Calculated properties

PBEsol predicts that Cd2Ge2N3I3 [R3] has a N(E) within ~0.2 eV of E_F of 0.227 states/eV per atom. PBE gives CeMoSi [P4/nmm] (remark: doubtful: it includes the strain energy of another functional's geometry) a formation enthalpy of -0.4 eV/atom. HSE06+D3(BJ) gives antifluorite magnesium plumbide (at p = 4.5 GPa) a computed minimum direct energy gap of 1.224 eV. PBEsol gives a sheet of Bi2InSbSe6 (remark: doubtful) an EA of 5.1 eV.